PET-MAD-S 1.6+D3(BJ) (machine-learned potential) gives TaPb2ScO6 (Amm2) a Voigt–Reuss–Hill shear modulus of 55.31 GPa, an E_VRH of 143.8 GPa, a Hill-averaged Poisson ratio of 0.299, a longitudinal sound velocity vl (polycrystalline) of 4.643 km/s, a vt (polycrystal) of 2.484 km/s and a θD from the mean sound velocity of 345.7 K.

PET-OMat-S (machine-learned potential) predicts that Zn4Cd3S7 (R3m) has a Voigt–Reuss–Hill shear modulus of 24.52 GPa, an E_VRH of 64.74 GPa, a C11 of 95.50 GPa, a C12 of 41.02 GPa, a C13 of 38.10 GPa and a C33 of 116.0 GPa.

PET-OMat-S (machine-learned potential) gives ZnHgMg2SeTe3 (Cm) a Voigt–Reuss–Hill shear modulus of 14.14 GPa, an E_VRH of 37.56 GPa, a frequency of the highest optical mode at Γ in the computed cell of 275.6 cm⁻¹, an E_mix (ref. Mg3ZnSeTe3 and Hg3ZnSeTe3, both Cm) of 16.82 meV atom⁻¹, a Hill-averaged Poisson ratio of 0.329 and a longitudinal sound velocity vl (polycrystalline) of 3.323 km/s.

GGA-PBEsol predicts that CuSi2P3 (Imm2) has a Voigt–Reuss–Hill shear modulus of 56.00 GPa, an E_VRH of 142.5 GPa, a Hill-averaged Poisson ratio of 0.273, a longitudinal sound velocity vl (polycrystalline) of 7.343 km/s, a vt (polycrystal) of 4.105 km/s and a θD from the mean sound velocity of 522.0 K.

PET-OMAD-S (machine-learned potential) gives Al2CuAgO4 (P-6m2) a Voigt–Reuss–Hill shear modulus of 70.12 GPa, an E_VRH of 185.2 GPa, a C11 of 294.9 GPa, a C12 of 81.68 GPa, a C13 of 79.77 GPa and a C33 of 521.4 GPa.

PET-OMAD-S (machine-learned potential) gives MoWGe2Si2 (Cmmm) a Voigt–Reuss–Hill shear modulus of 148.0 GPa, an E_VRH of 354.1 GPa, a Hill-averaged Poisson ratio of 0.197, a longitudinal sound velocity vl (polycrystalline) of 6.441 km/s, a vt (polycrystal) of 3.958 km/s and a θD from the mean sound velocity of 538.3 K.

PET-OMAD-S (machine-learned potential) predicts that ScYN2 (Pmmm) has a Voigt–Reuss–Hill shear modulus of 136.7 GPa, an E_VRH of 327.4 GPa, a Hill-averaged Poisson ratio of 0.197, a longitudinal sound velocity vl (polycrystalline) of 8.290 km/s, a vt (polycrystal) of 5.091 km/s and a θD from the mean sound velocity of 716.3 K.

PET-OMAD-S (machine-learned potential) gives PbHgCuAgSe4 (I-4) a Voigt–Reuss–Hill shear modulus of 13.62 GPa, an E_VRH of 37.59 GPa, a C11 of 64.65 GPa, a C12 of 48.00 GPa, a C13 of 47.42 GPa and a C33 of 56.44 GPa.

PET-OMAD-S+D3(BJ) (machine-learned potential) gives PbLiP (P4/nmm) a Voigt–Reuss–Hill shear modulus of 14.82 GPa, an E_VRH of 40.77 GPa, a C11 of 87.94 GPa, a C12 of 40.53 GPa, a C13 of 36.60 GPa and a C33 of 89.55 GPa.

PET-OMat-S (machine-learned potential) predicts that LiScAuTl (F-43m) has a Voigt–Reuss–Hill shear modulus of 34.88 GPa, an E_VRH of 90.73 GPa, a C11 of 94.63 GPa, a C12 of 66.47 GPa, a C44 of 62.94 GPa and a Hill-averaged Poisson ratio of 0.301.

GGA-PBEsol gives Ba2Cd2Au4LiZn (C222) a Voigt–Reuss–Hill shear modulus of 13.86 GPa, an E_VRH of 38.41 GPa, a Hill-averaged Poisson ratio of 0.386, a longitudinal sound velocity vl (polycrystalline) of 2.801 km/s, a vt (polycrystal) of 1.206 km/s and a θD from the mean sound velocity of 141.2 K.

PET-MAD-S 1.6 (machine-learned potential) gives AgCu2Au3 (C2/m) a Voigt–Reuss–Hill shear modulus of 29.17 GPa, an E_VRH of 80.99 GPa, a frequency of the highest optical mode at Γ in the computed cell of 179.3 cm⁻¹, a Hill-averaged Poisson ratio of 0.388, a longitudinal sound velocity vl (polycrystalline) of 3.310 km/s and a vt (polycrystal) of 1.414 km/s.